r2SCAN meta-GGA predicts that a neutral Sr vacancy defect (VSr) in rhombohedral Ba8SrAg6 (space group R-3, no. 148) (Sr-rich chemical potentials) has a formation energy E_f of 0.68 eV.
HSE06 hybrid DFT predicts that a neutral S vacancy defect (VS) in tetragonal CsNaCdS2 (space group I-4m2, no. 119) (S-rich chemical potentials) has a formation energy E_f of 3.14 eV.
r²SCAN+rVV10 predicts that a neutral Sr vacancy defect (VSr) in orthorhombic Sr2PdZn (space group Amm2, no. 38) (Sr-rich chemical potentials) has a formation energy E_f of 1.70 eV.
HSE06 hybrid DFT gives a neutral O vacancy defect (VO) in pseudowollastonite-type strontium germanate (space group C2/c, no. 15) (O-rich chemical potentials) a formation energy E_f of 3.30 eV.
r2SCAN meta-GGA gives a neutral O vacancy defect (VO) in monoclinic Ba2MnRuO6 (space group C2/m, no. 12) (O-rich chemical potentials) a formation energy E_f of 3.01 eV.
r2SCAN meta-GGA gives a neutral O vacancy defect (VO) in monoclinic La2FeGaO6 (space group P2_1/c, no. 14) (O-rich chemical potentials) a formation energy E_f of 4.97 eV.
r2SCAN meta-GGA predicts that a neutral Fe vacancy defect (Va_{Fe}) in rhombohedral VMnFe4Si2 (space group R-3m, no. 166) (Fe-rich chemical potentials) has a formation energy E_f of 0.42 eV.
r2SCAN meta-GGA predicts that a neutral N vacancy defect (VN) in orthorhombic ZrTi2N (space group Cmmm, no. 65) (N-rich chemical potentials) has a formation energy E_f of 4.66 eV.